DFT results

crystal	case	method	remark	result
OH-terminated α-cristobalite SiO2(101) bearing 4.9 single Si–OH groups per square nanometer	surface O atom (bonded to Si, and to Hf of the adsorbate; 0.1 Å above the adsorbate-free surface's top heavy atom) beside reacted Hf(NEtMe)4 (turned into C12H34HfN4 (with H2 from the slab, on O)), coverage 0.61 × 10¹⁴ cm⁻²	r²SCAN ΔSCF on r²SCAN+rVV10 geometries	its lab check passed, but had no case like this; other products may be lower	O 1s XPS binding energy referred to the vacuum level of the surface before adsorption and calibrated to a single measured peak 536.96 eV; E_B(O 1s) − E_B(substrate O 1s) -1.01 eV; initial-state contribution to the substrate-referenced oxygen 1s binding-energy shift -0.23 eV; final-state relaxation term in BE(O 1s) − BE(substrate O 1s) -0.78 eV
O-precovered Ru(0001) (0.25 ML, hcp sites, 2×2)	O atom (bonded to H and C; donating an H bond to O) of intact adsorbed HCOOH, coverage 0.99 × 10¹⁴ cm⁻²	PBEsol ΔSCF on r²SCAN+rVV10 geometries	-	O 1s BE (vs. E_F, one-point calibration to experiment) 533.18 eV
(2×2) phase of fcc-site O on Ir(111) at 1/4 ML coverage	O atom (bonded to 2 O) of intact adsorbed O3, coverage 0.98 × 10¹⁴ cm⁻²	RPBE ΔSCF on r²SCAN+rVV10 geometries	at best metastable, as a reacted form is lower	O 1s BE (vs. E_F, one-point calibration to experiment) 532.65 eV
bare hexagonal La2O3(0001)	surface O atom (bonded to 6 La; 1.9 Å below the adsorbate-free surface's top heavy atom) beside the adsorbed product of the step Hf(NMe2)4 → Hf(NMe2)3* + NMe2*, coverage 0.83 per nm²	PBEsol ΔSCF on r²SCAN+rVV10 geometries	its lab check passed, but had no case like this; the product may have lower forms; a little less sure, as it converged slowly	O 1s XPS binding energy referred to the vacuum level of the surface before adsorption and calibrated to a single measured peak 533.17 eV
hydroxylated α-Al2O3(0001), with 15.3 bridging OH per nm²	surface O atom (bonded to H and 2 Al, and to Zr of the adsorbate; donating 2 H bonds to O; level with the adsorbate-free surface's top heavy atom; one of 3 alike) beside intact adsorbed ZrF4, coverage 0.73 per nm²	PBEsol ΔSCF on r²SCAN+rVV10 geometries	its lab check passed, but had no case like this	O 1s XPS binding energy referred to the vacuum level of the surface before adsorption and calibrated to a single measured peak 535.92 eV; E_B(O 1s) − E_B(substrate O 1s) 1.58 eV
clean (100) surface of MgO	surface O atom (bonded to 5 Mg, and to C of the adsorbate; 0.3 Å above the adsorbate-free surface's top heavy atom) beside intact adsorbed HCOOH, coverage 0.71 × 10¹⁴ cm⁻²	HSE06 ΔSCF on r²SCAN+rVV10 geometries	at best metastable, as a reacted form is lower	O 1s XPS binding energy referred to the vacuum level of the surface before adsorption and calibrated to a single measured peak 535.61 eV; E_B(O 1s) − E_B(substrate O 1s) 1.91 eV
hydroxylated (0001) slab of wurtzite ZnO (bridging OH: 5.6 nm⁻²)	O atom (in C2H5O; bonded to C, and to Zn of the surface; accepting 2 H bonds from O) of reacted EtOH (split into C2H5O (on Zn) and H (on O)), coverage 0.92 × 10¹⁴ cm⁻²	HSE06 ΔSCF on r²SCAN+rVV10 geometries	the slab has an unscreened polarization field; the slab's own field lowers the top's lines by roughly 0.2 eV against the substrate's; other products may be lower	O 1s XPS binding energy referred to the vacuum level of the surface before adsorption and calibrated to a single measured peak 533.89 eV; E_B(O 1s) − E_B(substrate O 1s) 0.78 eV
clean (100) surface of TiN	O atom (bonded to Ti of the surface) of adsorbed atomic O, coverage 0.86 × 10¹⁴ cm⁻²	PBEsol ΔSCF on r²SCAN+rVV10 geometries	its lab check passed, but had no case like this; a bond of the surface opens	O 1s BE (vs. E_F, one-point calibration to experiment) 529.09 eV